Computed values

otherwise hydrogen-covered silicon (110) face, band of the Si-H stretch of SiH bonded to three Si (3 modes per cell) at the reacting site after the step SiHCl3(g) → SiHCl2* + Cl* (at two bonded surface atoms (bare Si and bare Si)), in-plane cell area of 1.3 nm² by rev-vdW-DF2 (remark: not checked against measurements; the product may have lower forms) → IR intensity per cell with the field normal to the surface 12 km/mol
(100)-cut slab of θ-Al2O3 (C2/m) with 5 cationic layers and vacuum on both sides, hkl relative to a 11.8 Å × 2.9 Å × 5.6 Å cell, unpassivated by HSE06 on r2SCAN+rVV10 geometries (remark: not checked against measurements; the k-mesh can miss a band edge) → bulk-based electron affinity of the surface with the higher vacuum level 3.87 eV, electron affinity from the bulk CBM at the surface with the lower vacuum level 1.20 eV